When BaTa2O6 (C2/m) is calculated with vdW-DF2, the electron band mass is 1.22 mₑ. We ran DFT-PBEsol on YGaAlN3 (P63mc) and found that its electron band mass is 0.23 mₑ. We ran DFT-PBEsol on rhombohedral HfSrF6 (R-3m) and found that its electron band mass is 0.64 mₑ. When Ca2GeSiN4 (I-4) is calculated with DFT-r2SCAN, the electron band mass is 0.36 mₑ. When CsRbV2N4 (F-43m) is calculated with HLE16, the electron band mass is 0.19 mₑ. When monoclinic thallium hexafluoroantimonate (C2/m) is calculated with DFT (LDA) (remark: doubtful), the electron band mass is 0.99 mₑ. We ran DFT-PBEsol on monoclinic HfK2Cl2I4 (C2/m) (remark: doubtful) and found that its electron band mass is 1.02 mₑ. When tetragonal Mg2SiGeAs4 (I-4) is calculated with mBJ+SOC, the electron band mass is 0.59 mₑ.